First-principles data

Within TASK, a 2D slab of orthorhombic SSeW [Pmma] (4-layer) is found to have a conduction band minimum below the vacuum level of 3.65 eV.